{"compound": "Ga₃Al₅N₄As₄", "space_group": "Cm", "method": "GGA-PBEsol", "remark": "without LO-TO splitting", "top zone-centre optical mode [1/cm]": 607}
{"compound": "USi₃", "space_group": "Pm3̄m", "system": "+1.5% biaxial strain in the (001) plane", "method": "HSE", "remark": "doubtful: the cells may be in different spin or electronic states, so their differences needn't come from the stated change; without LO-TO splitting", "top zone-centre optical mode [1/cm]": 323}
{"compound": "PbNiLu", "space_group": "P6₃mc", "method": "PET-OMat-S (machine-learned potential)", "remark": "without LO-TO splitting", "top zone-centre optical mode [1/cm]": 167}
{"compound": "Ag₅Ni₄", "space_group": "I4/mmm", "method": "EAM (force field)", "remark": "without LO-TO splitting", "top zone-centre optical mode [1/cm]": 219}
{"compound": "Bi₂LuLa", "space_group": "P4/mmm", "method": "PET-OMat-S (machine-learned potential)", "remark": "without LO-TO splitting", "top zone-centre optical mode [1/cm]": 135}
{"compound": "AlCo₅Ti₄", "space_group": "P4/mmm", "method": "PET-OMat-S (machine-learned potential)", "remark": "without LO-TO splitting", "top zone-centre optical mode [1/cm]": 371}
{"compound": "Bi₂Si₃S₉", "space_group": "P6₃/m", "method": "SevenNet-0+D3(BJ) (machine-learned potential)", "remark": "without LO-TO splitting", "top zone-centre optical mode [1/cm]": 544}
{"compound": "BaMg2Hg3O6", "space_group": "C2/m", "method": "GGA-PBEsol", "remark": "without LO-TO splitting", "top zone-centre optical mode [1/cm]": 668}
{"compound": "CsHSb₂MoO₉", "space_group": "P2₁/c", "method": "PET-OMat-S (machine-learned potential)", "remark": "without LO-TO splitting", "top zone-centre optical mode [1/cm]": 2950}
{"compound": "Pt₃Ta", "space_group": "Pm3̄m", "method": "GGA-PBEsol", "remark": "without LO-TO splitting", "top zone-centre optical mode [1/cm]": 162}
{"compound": "Ni₃CrAs₂", "space_group": "Ibam", "method": "PET-OMat-S (machine-learned potential)", "remark": "without LO-TO splitting", "top zone-centre optical mode [1/cm]": 312}
{"compound": "Hf₂PbBaO₆", "space_group": "Fm3̄m", "method": "SevenNet-l3i5 (machine-learned potential)", "remark": "without LO-TO splitting", "top zone-centre optical mode [1/cm]": 790}